DFT results

PBEsol on HSE06 geometries run on wurtzite AlN in P63mc, H in an interstitial position paired with Al-site Mg (H_i–Mg_Al), charge -1, spin 1/2, about Cs symmetry, nucleus: H with 3 Al at 1.97 to 2.06 Å and 3 N at 2.07 to 2.14 Å, part of the defect and with the most spin (remark: this charge is never the stable one) finished: A_iso(¹H) = 961 MHz, ¹H dipolar hyperfine coupling T (A∥ = a_iso + 2T) = 1.09 MHz, spin-up minus spin-down electron count in the atom's Voronoi cell = 0.474 electrons
hybrid DFT (HSE06) run on wurtzite GaN in P63mc, As on N's site next to interstitial H, charge 0, spin 1/2, about Cs symmetry, nucleus: H with 1 N at 1.06 Å and 1 Ga at 1.82 Å, part of the defect, 1.82 Å from the atom with the most spin (remark: this charge is never the stable one) finished: A_iso(¹H) = -48.6 MHz, ¹H dipolar hyperfine coupling T (A∥ = a_iso + 2T) = 39.4 MHz, spin-up minus spin-down electron count in the atom's Voronoi cell = 0.239 electrons, net s-electron spin within the atom's projector augmented-wave sphere = -0.009 electrons, local p-channel spin population (PAW-sphere projection) = 0.029 electrons
r2SCAN on HSE06 geometries run on θ-Al2O3 in C2/m, H in an interstitial position paired with O-site F (H_i–F_O), charge -1, spin 1/2, on the O site with 3 Al at a mean 1.83 Å, about C1 symmetry, nucleus: H with 2 Al at 1.65 to 1.66 Å, part of the defect, 2.86 Å from the atom with the most spin (remark: this charge is never the stable one) finished: A_iso(¹H) = 13.6 MHz, ¹H dipolar hyperfine coupling T (A∥ = a_iso + 2T) = 4.03 MHz, spin-up minus spin-down electron count in the atom's Voronoi cell = 0.030 electrons
r2SCAN on HSE06 geometries run on zincblende GaAs in F-43m, H in an interstitial position paired with Ga-site Sn (H_i–Sn_Ga), charge +1, spin 1/2, about C3v symmetry, nucleus: H with 1 As at 1.56 Å, part of the defect, 4.51 Å from the atom with the most spin (remark: this charge is never the stable one) finished: A_iso(¹H) = 307 MHz, ¹H dipolar hyperfine coupling T (A∥ = a_iso + 2T) = -0.47 MHz, spin-up minus spin-down electron count in the atom's Voronoi cell = 0.138 electrons
hybrid DFT (HSE06) run on monoclinic ZrO2 in P21/c, H in an interstitial position paired with Zr-site Al (H_i–Al_Zr), charge -1, spin 1/2, about C1 symmetry, nucleus: H with 1 O at 0.97 Å, part of the defect, 2.6 Å from the atom with the most spin (remark: this charge is never the stable one) finished: A_iso(¹H) = 2.82 MHz, ¹H dipolar hyperfine coupling T (A∥ = a_iso + 2T) = 2.25 MHz, spin-up minus spin-down electron count in the atom's Voronoi cell = 0.009 electrons, net s-electron spin within the atom's projector augmented-wave sphere = 0.001 electrons
DD-PBE0 on HSE06 geometries run on diamond-cubic Ge in Fd-3m, C on Ge's site next to interstitial H, at the measured lattice, charge 0, spin 1/2, about C3v symmetry, nucleus: H with 1 C at 1.11 Å, part of the defect, 2.17 Å from the atom with the most spin finished: A_iso(¹H) = -15.5 MHz, ¹H dipolar hyperfine coupling T (A∥ = a_iso + 2T) = 16.0 MHz, spin-up minus spin-down electron count in the atom's Voronoi cell = 0.125 electrons
DD-PBE0 on HSE06 geometries run on 3C-SiC, H in an interstitial position paired with C-site B (H_i–B_C), 3C polytype, charge +1, spin 1/2, about C2v symmetry, nucleus: H with 1 B at 1.18 Å and 2 Si at 1.72 Å, part of the defect, 1.18 Å from the atom with the most spin (remark: probably depends on the cell's size) finished: A_iso(¹H) = -8.89 MHz, ¹H dipolar hyperfine coupling T (A∥ = a_iso + 2T) = -4.08 MHz, spin-up minus spin-down electron count in the atom's Voronoi cell = 0.010 electrons
hybrid DFT (HSE06) run on HfZrO4 in Pc, Al on Hf's site next to interstitial H, polar orthorhombic phase, Hf and Zr in alternate (001) planes, charge +1, spin 1/2, about C1 symmetry, nucleus: H with 1 O at 0.98 Å and 1 Zr at 2.45 Å, part of the defect, 3.08 Å from the atom with the most spin (remark: a lower, rearranged state exists) finished: A_iso(¹H) = 1.17 MHz, ¹H dipolar hyperfine coupling T (A∥ = a_iso + 2T) = 4.19 MHz, spin-up minus spin-down electron count in the atom's Voronoi cell = 0.004 electrons, local p-channel spin population (PAW-sphere projection) = 0.001 electrons
PBEsol on HSE06 geometries run on bixbyite Y2O3, H in an interstitial position paired with Y-site Al (H_i–Al_Y), charge +2, spin 1/2, on the Y site with 6 O at a mean 2.28 Å, about C1 symmetry, nucleus: H with 1 O at 0.98 Å and 2 Y at 2.74 Å, part of the defect, 3.6 Å from the atom with the most spin finished: A_iso(¹H) = -0.26 MHz, ¹H dipolar hyperfine coupling T (A∥ = a_iso + 2T) = 1.17 MHz, spin-up minus spin-down electron count in the atom's Voronoi cell = 0.000 electrons
PBEsol on HSE06 geometries run on Hf1 O2 in Pca21, H in an interstitial position paired with Hf-site Al (H_i–Al_Hf), charge -1, spin 1/2, about C1 symmetry, nucleus: H with 1 O at 0.98 Å and 1 Hf at 2.38 Å, part of the defect, 2.74 Å from the atom with the most spin (remark: this charge is never the stable one; the electron may be partly the host's own) finished: A_iso(¹H) = 17.8 MHz, ¹H dipolar hyperfine coupling T (A∥ = a_iso + 2T) = 1.42 MHz, spin-up minus spin-down electron count in the atom's Voronoi cell = 0.010 electrons
DD-PBE0 on HSE06 geometries run on zinc-blende GaP in F-43m, N on P's site next to interstitial H, charge 0, spin 1/2, about C3v symmetry, nucleus: H with 1 N at 1.04 Å, part of the defect, 2.12 Å from the atom with the most spin finished: A_iso(¹H) = -23.8 MHz, ¹H dipolar hyperfine coupling T (A∥ = a_iso + 2T) = 23.0 MHz, spin-up minus spin-down electron count in the atom's Voronoi cell = 0.200 electrons
DD-PBE0 on HSE06 geometries run on argutite (GeO2), H in an interstitial position paired with Ge-site As (H_i–As_Ge), charge +1, spin 1/2, about C1 symmetry, nucleus: H with 1 O at 0.99 Å, part of the defect, 2.52 Å from the atom with the most spin (remark: this charge is never the stable one) finished: A_iso(¹H) = -7.24 MHz, ¹H dipolar hyperfine coupling T (A∥ = a_iso + 2T) = 5.18 MHz, spin-up minus spin-down electron count in the atom's Voronoi cell = 0.002 electrons